Simulation summary

Crystal	Symmetry	Case	Theory	Remark	Result
Sr3Mg2Al4	C2/m	(010) surface, 7.2 Å film	DFT-PBEsol	-	surface energy σ 0.80 J m⁻²
Mg5Ag6Al	C2/m	Sn substituting for Mg (site 3 of 3), 1 in 10	DFT (LDA)	-	density of states within about 0.4 eV of the Fermi energy 0.253 states/eV per atom
W₂La₂O₉	P-1	-	GAM	-	calculated largest eigenvalue gap in the neighborhood of the Fermi level 2.911 eV; calculated electronic gap between occupied and empty levels 2.911 eV
Mo₂W₄C₃(010)	Cm	thickness t = 18.0 Å	BEEF-vdW	doubtful: it includes the strain energy of another functional's geometry	surface energy σ 3.19 J m⁻²
thallium hexafluorogermanate(110)	Fm-3m	thickness t = 12.0 Å	HSEsol	-	ionisation energy 8.68 eV
Cd₅S₃SeTe(010)	Imm2	thickness t = 6.4 Å	BEEF-vdW	-	electron affinity (EA) 4.39 eV
Te₃Se₈IO₃	P1	dopants far apart	PBEsol+D3(BJ)	doubtful: it includes the strain energy of another functional's geometry	pair association energy (negative favors association) -0.993 eV
Mo3GaB3	Imm2	-	DFT-HSE06	doubtful: it includes the strain energy of another functional's geometry	formation energy per atom -0.30 eV per atom
RhBaB(100)	P4/nmm	thickness t = 9.7 Å	DFT-PBEsol	-	work function φ 2.85 eV
Ti6In2O	P-3m1	(10-10) surface, 20.3 Å film	vdW-DF3-opt2	doubtful: it includes the strain energy of another functional's geometry	surface energy σ 1.83 J m⁻²
AgTa₂F₁₂	P-1	-	rVV10	-	formation energy per atom -2.90 eV per atom
CdSnAsSb	Cc	(010) surface, 4.5 Å film	DFT-r2SCAN	-	mean nearest-neighbour (NN) spacing 2.609 Å; geometric slab thickness excluding atomic radii 2.989 Å; shortest interatomic distance d_min 2.535 Å
Sn₂TaSe₆	C2/m	sheet, 2 monolayers	HSE06+D3(BJ)	-	density of states within about 0.2 eV of the Fermi energy 0.146 states/eV per atom
Pd₂SeTeS₂	P1	-	r2SCAN+rVV10	doubtful: it includes the strain energy of another functional's geometry	Pd₂SeS₃–Pd₂SeTe₃ mixing energy (P21 endmembers as reference) 29.45 meV per atom
TiW2	I4/mmm	(110) surface, 11.1 Å film	MACE-MPA-0 (machine-learned potential)	-	surface energy σ 2.77 J m⁻²
Li2RuBr6	P-31m	-	r2SCAN+D3(BJ)-ATM	doubtful: the run may have ended in a false, metastable or unconverged electronic or spin state	density of states within about 0.2 eV of the Fermi energy 0.482 states/eV per atom
ZrHf₂CN₂(010)	Immm	thickness t = 11.4 Å	optB88-vdW	-	density of states within about 0.2 eV of the Fermi energy 0.288 states/eV per atom
GaLiSi₂O₆(001)	C2/c	thickness t = 7.4 Å	MACE-MPA-0 (machine-learned potential)	-	surface energy σ 1.33 J m⁻²
AuPt₃(110)	Pmmm	thickness t = 4.6 Å	SevenNet-0 (machine-learned potential)	-	surface energy σ 1.30 J m⁻²
Nb₃TaS₈	Immm	-	HISS	doubtful: the cells may differ in a second way, such as a distortion that only some of them made, so their differences needn't come from the stated change	calculated E_gap 0.00 eV
Hg₂Cd₃S₂Te₃	Cm	-	PET-OMat-S (machine-learned potential)	-	K0 39 GPa
gold oxychloride	R-3	-	r2SCANh	-	calculated largest eigenvalue gap in the neighborhood of the Fermi level 2.009 eV; calculated electronic gap between occupied and empty levels 2.009 eV
Si₂CN₄	Pc	Ge dopant on a N site (GeN) (3-fold site), 1/16 substitution	DFT-r2SCAN	-	total spin moment per cell 0.999 μ_B; max. atomic spin moment ms 0.370 μ_B
ScZnSn	Pnma	(010) surface, 8.6 Å film	r2SCAN+SOC	-	density of states within about 0.2 eV of the Fermi energy 0.577 states/eV per atom
Zn₅Ni	Amm2	-	DFT-HSE06	-	density of states within about 0.4 eV of the Fermi energy 0.252 states/eV per atom
Ni₂PtCo₂	R-3m	-	DFT-r2SCAN	-	unit-cell edge length a 2.580 Å; lattice parameter c 30.97 Å; ρ 12.01 g/cc; mean nearest-neighbour (NN) spacing 2.479 Å; shortest interatomic distance d_min 2.454 Å
TiSn2Pt2Se10	P3m1	In substituting for Pt (site 1 of 2), 1 in 6	r2SCAN+rVV10	-	energy of substitution -0.07 eV
Ir8Cu	I4/mmm	-	PET-OMAD-S (machine-learned potential)	-	formation energy per atom 0.06 eV per atom
La4AgZn2Al	R-3m	(10-10) surface, 7.6 Å film	mBEEF	-	work function φ 2.98 eV
Ga₅InP₆	Pm	neutral vacancy on the Ga sublattice (VGa) (site 2 of 5), 24-atom cell, μi = μi(pure element)	SevenNet-0+D3(BJ) (machine-learned potential)	-	ΔEf 3.06 eV
TiSn2S2Se4	Cm	-	r2SCAN+D3(BJ)	-	unit-cell edge length a 13.73 Å; b-axis lattice constant 3.696 Å; lattice parameter c 8.941 Å
NiCu₂AsS₄	I-42m	-	optB88-vdW	-	density of states within about 0.4 eV of the Fermi energy 0.563 states/eV per atom